Calculated properties

DFT (r2SCAN) predicts that the (Bi_Ge + F_i) complex in diamond-cubic germanium (at the measured lattice, charge 0) (remark: such values missed their lab check; one k-point can split like atoms by about 0.3 eV) has an initial-state chemical shift of the Ge 2p binding energy with respect to the defect-free host, averaged over 3 atoms located 6.2 Å from the center of the defect of -0.17 eV.